When N2OZr2 (space group C2/m) is calculated with DFT-LDA, the computed smallest valence-to-conduction band gap at the same k-point is 1.891 eV. We ran DSH on BrIPb (space group P21/m) (biaxially strained by +2% in the (100) plane) and found that its computed smallest valence-to-conduction band gap at the same k-point is 3.871 eV. We ran HSE12 on AgCuLa2Mg2P4 (space group Cm) and found that its computed smallest valence-to-conduction band gap at the same k-point is 1.378 eV. We ran hybrid DFT (HSE06) on Cd4S3Te (space group Cm) (-0.5% uniaxial strain along [100]) and found that its computed smallest valence-to-conduction band gap at the same k-point is 1.309 eV, its strain energy is 0.103 meV/atom and its σ (uniaxial, tension positive) is -0.240 GPa. We ran DFT (r2SCAN) on Ag3VTe4 (space group P-43m) and found that its computed smallest valence-to-conduction band gap at the same k-point is 0.837 eV. When CdLiNaO2 (space group C2/m) is calculated with HISS, the computed smallest valence-to-conduction band gap at the same k-point is 3.177 eV. We ran hybrid DFT (HSE06) on ClH (space group P63mc) and found that its computed smallest valence-to-conduction band gap at the same k-point is 7.011 eV. We ran HSE06+D3(BJ) on GePbS6Se2Zr2 (space group Cm) (at 4.5 GPa) and found that its computed smallest valence-to-conduction band gap at the same k-point is 1.165 eV. We ran DD-r2SCANH on AgS4Sn2Y (space group P2/m) (uniaxial [001] strain of -1%) and found that its computed smallest valence-to-conduction band gap at the same k-point is 1.391 eV. When BaCaPBr (space group R3m) (on the lattice of BaCaPCl) is calculated with hybrid DFT (HSE06), the computed smallest valence-to-conduction band gap at the same k-point is 2.130 eV. When PbS2Zn (space group Pmn21) is calculated with rVV10, the computed smallest valence-to-conduction band gap at the same k-point is 0.820 eV. When Sc2InAlN4 (space group Cmmm) is calculated with DFT (PBEsol), the computed smallest valence-to-conduction band gap at the same k-point is 0.829 eV. We ran DFT (r2SCAN) on Cl6Cs2Si (space group Fm-3m) and found that its computed smallest valence-to-conduction band gap at the same k-point is 3.871 eV. We ran hybrid DFT (HSE06) on AlGa3N3P (space group R3m) (biaxially strained by +1% in the (0001) plane) and found that its computed smallest valence-to-conduction band gap at the same k-point is 0.987 eV. When BiCuHfS4 (space group Imma) is calculated with hybrid DFT (HSE06), the computed smallest valence-to-conduction band gap at the same k-point is 1.345 eV. When FMg2N (space group I41/amd) is calculated with GW (G₀W₀@PBEsol), the computed smallest valence-to-conduction band gap at the same k-point is 4.104 eV.